## gas-phase dissociation GaH2(NHMe) → GaH(NHMe) + H
r²SCAN-D4//ωB97X-D3(BJ) results
remark: not checked against measurements
bond strength (BDE, 0 K): 3.37 eV

## Ru in P6$_{3}$/mmc, isolated 0.94 nm thick (10$\bar{1}$0) slab, 8-atomic-layer slab, Ru termination on both sides, each cut 0.78 Å above the adjacent layer, 300 K, current ∥ [0001]
RPBE on rescaled r²SCAN geometries results
remark: not checked against measurements; functionals differ widely on its moments
Sharvin conductance per unit width: 15.1 G₀/nm
ballistic Landauer conductance per cross-sectional area G/A: 1.23 ×10¹⁵ S/m²
per-area ballistic conductance ratio (G/A)/(G/A)_bulk: 0.747
electrical conductivity normalized to the bulk value for the same constant relaxation time: 0.405
majority-spin ballistic conductance fraction G$_{maj}$/(G$_{maj}$ + G$_{min}$): 52 %